Simulation summary

Formula & Functional & Remark & lg(k∞/s⁻¹) at T = 200 °C & lg(k∞/s⁻¹) at T = 300 °C & lg(k∞/s⁻¹) at T = 400 °C \\
\hline
gas-phase reaction GeEtCl3 → GeHCl3 + C2H4 & transition-state theory on ωB97M(2)//PBE0-D3(BJ) & not checked against measurements & -28.4 & -21.2 & -16.1 \\
gas-phase reaction AlCl2(NEtMe) → AlCl2(NHMe) + C2H4 & transition-state theory on r2SCAN-D4//PBE0-D3(BJ) & not checked against measurements & -19.5 & -13.8 & -9.7 \\
gas-phase reaction SiMe2(OMe)2 → SiHMe2(OMe) + HCHO & transition-state theory on r2SCAN-D4//PBE0-D3(BJ) & not checked against measurements & -18.7 & -13.2 & -9.3 \\
the gas-phase reaction Ti(NiPr2)(OMe)3 → Ti(NHiPr)(OMe)3 + propene & transition-state theory on r2SCAN-D4//PBE0-D3(BJ) & not checked against measurements & -16.8 & -11.6 & -7.9 \\
gas-phase reaction BMe2(StBu) → BMe2(SH) + Me2C=CH2 & transition-state theory on ωB97M-V//PBE0-D3(BJ) & not checked against measurements & -13.2 & -8.4 & -5.0 \\
the gas-phase reaction BMe2(NiPr2) → BHMe2 + iPrN=CMe2 & transition-state theory on r2SCAN-D4//PBE0-D3(BJ) & not checked against measurements & -8.1 & -4.3 & -1.6 \\
gas-phase reaction SiHMe3 → SiMe2 + CH4 & transition-state theory on ωB97M-V//PBE0-D3(BJ) & not checked against measurements & -21.5 & -15.3 & -11.0 \\
gas-phase reaction AlH2(OMe) → AlH + MeOH & transition-state theory on PBE0-D3(BJ) & not checked against measurements & -17.6 & -12.1 & -8.2 \\
gas-phase reaction Pb(NMe2)2 → PbH(NMe2) + MeN=CH2 & transition-state theory on ωB97M(2)//PBE0-D3(BJ) & not checked against measurements & -1.4 & 1.2 & 3.1 \\
the gas-phase reaction SnCl3(NiPr2) → SnCl3(NHiPr) + propene & transition-state theory on CCSD(T)//PBE0-D3(BJ) & not checked against measurements & -16.9 & -11.6 & -7.9 \\
gas-phase reaction Ti(tBu)4 → TiH(tBu)3 + Me2C=CH2 & transition-state theory on PBE0-D3(BJ) & not checked against measurements & -5.0 & -1.8 & 0.5 \\
gas-phase reaction Si(tBu)F3 → SiHF3 + Me2C=CH2 & transition-state theory on CCSD(T)//PBE0-D3(BJ) & not checked against measurements & -26.0 & -19.1 & -14.3 \\
gas-phase reaction P(nPr)3 → PH(nPr)2 + propene & transition-state theory on CCSD(T)//PBE0-D3(BJ) & not checked against measurements & -19.4 & -13.5 & -9.4 \\
gas-phase reaction Nb(NtBu)(NMe2)3 → Nb(NtBu)H(NMe2)2 + MeN=CH2 & transition-state theory on PBE0-D3(BJ) & not checked against measurements; the saddle lies below the separated products & -7.8 & -4.1 & -1.4 \\
gas-phase reaction BiH2(NMe2) → BiH + HNMe2 & transition-state theory on ωB97M(2)//PBE0-D3(BJ) & not checked against measurements; the products need a change of spin & -2.1 & 0.6 & 2.5 \\
the gas-phase reaction GaMe2(OiPr) → GaHMe2 + Me2CO & transition-state theory on CCSD(T)//PBE0-D3(BJ) & not checked against measurements; the saddle lies below the separated products & -1.2 & 1.3 & 3.1 \\